Calculated properties

[DLPNO-CCSD(T)/CBS//B3LYP-D4 plus ωB97M-V/SMD solvation] aqueous reaction with reactants SiHF3 and NH2OH and products SiF3(ONH2) and H2, 1 mol dm⁻³ in pure water, undissociated forms, no explicit solvent (remark: checked against only a few measurements): ΔG at 25 °C = -68.5 kJ/mol
[ωB97M-V/C-PCM//B3LYP-D4] aqueous H2O + Sn(OH)(CH3)2(OSn(OH)2(CH3)) reaction that gives Sn(OH)2(CH3)2 + Sn(OH)3(CH3), 1 mol dm⁻³ in pure water, undissociated forms, no explicit solvent (remark: checked against only a few measurements): ΔG at 25 °C = -3.3 kJ/mol